First-principles data

With PET-OMat-S (machine-learned potential), we obtain for ordered Sr0.5Ca0.5SnTe0.5S1.5 (Pm, no. 6) a formation enthalpy of -1.14 eV/atom.

With r²SCAN, we obtain for InPdTi4C2 (P-6m2, no. 187) a formation enthalpy of -0.80 eV/atom.

With vdW-DF3-opt2, we obtain for PdPtSi (F-43m) a formation enthalpy of -0.64 eV/atom.

With LDA, we obtain for stannite ZnCu2SiTe4 (remark: doubtful: it includes the strain energy of another functional's geometry) a formation enthalpy of -0.12 eV/atom.

With MACE-MPA-0 (machine-learned potential), we obtain for Al4CN2O (I-42m) a formation enthalpy of -1.38 eV/atom.

Calculations on Cd4Mg2SeTe5 (P3m1, no. 156) with r2SCAN-L yield a formation enthalpy of -0.72 eV/atom.

With revTPSS, we obtain for ordered ZnS0.5Se0.25Te0.25 (P3m1, no. 156) a formation enthalpy of -0.57 eV/atom.

With r2SCAN+SOC, we obtain for PbGe7 (P-4m2) a formation enthalpy of 0.10 eV/atom.

Calculations on Al2Zn2Sr (P4/mmm, no. 123) with MACE-MPA-0 (machine-learned potential) yield a formation enthalpy of -0.25 eV/atom.

Calculations on Sc2MgB6 (P6/mmm, no. 191) with HSE06 yield a formation enthalpy of -0.66 eV/atom.

Calculations on Cd3S2Se (C2/c, no. 15) with rev-vdW-DF2 yield a formation enthalpy of -0.60 eV/atom.

Calculations on B2Al4P3As3 (P3m1, no. 156) with mBEEF yield a formation enthalpy of -0.26 eV/atom.

With LDA, we obtain for GaSe (Fm-3m, no. 225) a formation enthalpy of -0.42 eV/atom. Experimentally, GaSe (phase not stated) has a formation enthalpy of -35 kcal/mol (298 K, combustion calorimetry).

Calculations on VAlO4 (F-43m, no. 216) with PBEsol yield a formation enthalpy of -2.66 eV/atom.

Calculations on Pt2Hf2Sr (I4/mmm, no. 139) with PET-OMat-S (machine-learned potential) yield a formation enthalpy of -0.86 eV/atom.

With r²SCAN, we obtain for SrMoF6 (R-3) (remark: doubtful: the run may have ended in a false, metastable or unconverged electronic or spin state) a formation enthalpy of -3.26 eV/atom.

Calculations on ordered In0.2Ga0.6Al0.2N (R3m, no. 160) with r2SCAN+D3(BJ)+SOC yield a formation enthalpy of -0.71 eV/atom.

With MACE-MPA-0 (machine-learned potential), we obtain for BaCa3O4 (Cmmm) a formation enthalpy of -2.86 eV/atom.

Calculations on Sn2Al3RhTi3 (P-62m, no. 189) with PBEsol yield a formation enthalpy of -0.41 eV/atom.

With r²SCAN, we obtain for NbTa2C2Si (I4mm, no. 107) a formation enthalpy of -0.40 eV/atom.

With HSE06, we obtain for CuPt2NiCo2 (I4/mmm, no. 139) a formation enthalpy of -0.34 eV/atom.

Calculations on Rh2MgCaC2 (Fmmm, no. 69) with SevenNet-l3i5 (machine-learned potential) yield a formation enthalpy of 0.06 eV/atom.

With vdW-DF3-opt2, we obtain for PtSnHfSe6 (R3, no. 146) a formation enthalpy of -0.64 eV/atom.

Calculations on Li2CS3 (P21/m, no. 11) with rVV10 yield a formation enthalpy of -0.62 eV/atom.